DFT results

Formula	Space group	Theory	Result
SeI3Br2	Pmm2	r2SCAN+rVV10	mass per unit volume 4.17 g/cm^3; cohesive energy 1.61 eV/atom; density of states at the Fermi energy 0.112 per eV per atom
Zr2Cu2Zn	P4/mbm	r2SCAN meta-GGA	mass per unit volume 7.37 g/cm^3; ΔE vs. competing phases 49 meV per atom; cohesive energy 4.32 eV/atom; density of states at the Fermi energy 0.83 per eV per atom